SevenNet-0 (machine-learned potential) run on Cu2Mn2AsSb in P2_1/m, #11 finished: Voigt–Reuss–Hill shear modulus = 15.54 GPa, Hill Young's modulus EH = 42.56 GPa
MACE-MPA-0 (machine-learned potential) run on Fe7IrMnNi5 in P4mm, #99 finished: Voigt–Reuss–Hill shear modulus = 90.14 GPa, Hill Young's modulus EH = 231.8 GPa, single-crystal elastic constant C11 = 316.2 GPa, single-crystal elastic constant C12 = 75.96 GPa, single-crystal elastic constant C13 = 141.3 GPa, single-crystal elastic constant C33 = 273.7 GPa
PBE run on rock salt ZnO in Fm-3m, #225 finished: Voigt–Reuss–Hill shear modulus = 61.80 GPa, Hill Young's modulus EH = 164.9 GPa, Poisson's ratio (Hill) = 0.334, polycrystalline P-wave velocity = 6.121 km s⁻¹, shear sound speed (polycrystalline) = 3.055 km s⁻¹, Debye temperature derived from elastic moduli = 470.5 K; vs experiment: ZnO (P63mc): Young's modulus 123.5 GPa (bulk reference value, conventional grain size); ZnO (hexagonal, P63mc): shear modulus 45 GPa (293 K, polycrystal average from single-crystal data); ZnO (hexagonal, point group 6mm, P63mc): longitudinal speed of sound 6400 m/s (single crystal, extensional mode); ZnO (wurtzite, P63mc): Poisson's ratio 0.35 (single crystal, average computed from measured stiffnesses), transverse speed of sound 2945 m/s, Debye temperature 416 K (calorimetric, low-temperature limit)
MACE-MPA-0 (machine-learned potential) run on CrTiN2 in P4/mmm, #123 finished: Voigt–Reuss–Hill shear modulus = 87.06 GPa, Hill Young's modulus EH = 229.4 GPa, single-crystal elastic constant C11 = 298.7 GPa, single-crystal elastic constant C12 = 174.0 GPa, single-crystal elastic constant C13 = 123.8 GPa, single-crystal elastic constant C33 = 460.3 GPa
PET-OMat-S (machine-learned potential) run on ZrTaAlC in P-3m1, #164 finished: Voigt–Reuss–Hill shear modulus = 97.09 GPa, Hill Young's modulus EH = 237.8 GPa, single-crystal elastic constant C11 = 264.7 GPa, single-crystal elastic constant C12 = 77.07 GPa, single-crystal elastic constant C13 = 86.97 GPa, single-crystal elastic constant C33 = 263.1 GPa
MACE-MPA-0+D3(BJ) (machine-learned potential) run on BaMgTi2O6 in Pmm2 finished: Voigt–Reuss–Hill shear modulus = 39.69 GPa, Hill Young's modulus EH = 97.63 GPa, Poisson's ratio (Hill) = 0.230, polycrystalline P-wave velocity = 5.043 km s⁻¹, shear sound speed (polycrystalline) = 2.986 km s⁻¹, Debye temperature derived from elastic moduli = 416.8 K
PET-MAD-S 1.6 (machine-learned potential) run on Ge in P4_32_12, #96 finished: Voigt–Reuss–Hill shear modulus = 42.20 GPa, Hill Young's modulus EH = 101.3 GPa, single-crystal elastic constant C11 = 142.4 GPa, single-crystal elastic constant C12 = 25.95 GPa, single-crystal elastic constant C13 = 28.69 GPa, single-crystal elastic constant C33 = 75.53 GPa; vs experiment: Ge (Fd-3m): shear modulus 52 GPa (300 K, sqrt(C44(C11-C12)/2) from single-crystal constants); Ge (diamond, Fd-3m): Young's modulus 136 GPa (isotropic polycrystal average)
PET-OMat-S (machine-learned potential) run on FeCo2Au4 in R-3m finished: Voigt–Reuss–Hill shear modulus = 27.61 GPa, Hill Young's modulus EH = 77.80 GPa, single-crystal elastic constant C11 = 182.1 GPa, single-crystal elastic constant C12 = 135.3 GPa, single-crystal elastic constant C13 = 108.7 GPa, single-crystal elastic constant C33 = 212.6 GPa
PET-MAD-S 1.6 (machine-learned potential) run on Hg4ZnSe5 in R3m finished: Voigt–Reuss–Hill shear modulus = 15.09 GPa, Hill Young's modulus EH = 40.99 GPa, single-crystal elastic constant C11 = 69.84 GPa, single-crystal elastic constant C12 = 36.95 GPa, single-crystal elastic constant C13 = 33.60 GPa, single-crystal elastic constant C33 = 86.95 GPa
r²SCAN run on Pb2ZrTiO6 in P4mm finished: Voigt–Reuss–Hill shear modulus = 46.30 GPa, Hill Young's modulus EH = 121.5 GPa, energy per atom referenced to the R3m structure = -9.71 meV atom⁻¹, Poisson's ratio (Hill) = 0.312, polycrystalline P-wave velocity = 4.654 km s⁻¹; vs experiment: PbZr0.5Ti0.5O3 (alloy): shear modulus 30 GPa (ceramic, sample possibly porous)
SevenNet-l3i5+D3(BJ) (machine-learned potential) run on Ta3Nb3Br16 in Cm, #8 finished: Voigt–Reuss–Hill shear modulus = 16.15 GPa, Hill Young's modulus EH = 41.04 GPa
SevenNet-l3i5 (machine-learned potential) run on RbAlSiO4 in P63 finished: Voigt–Reuss–Hill shear modulus = 39.37 GPa, Hill Young's modulus EH = 97.38 GPa, single-crystal elastic constant C11 = 101.0 GPa, single-crystal elastic constant C12 = 27.98 GPa, single-crystal elastic constant C13 = 32.95 GPa, single-crystal elastic constant C33 = 187.5 GPa